Calculated properties

Al2InGa5As7Sb (Pm) by vdW-DF (remark: doubtful: it includes the strain energy of another functional's geometry) → energy of mixing from In3Ga5As7Sb and Al3Ga5As7Sb in the Pm structure 6.607 meV/atom
Mn3CoSe4 (P-43m) by DFT-HSE06 (remark: not the ground state; doubtful) → calculated band gap 2.00 eV
MgY2Te4(010) surface (C2/m), 8.5 Å film by DFT-r2SCAN → ionization energy 5.86 eV
In4GaAl3N8 (Cm), V_{Al}× (site 2 of 3), 32-atom cell, from the pure elements by DFT-r2SCAN (remark: doubtful: the cell, or its vacuum, may be too small for this result) → formation energy 9.05 eV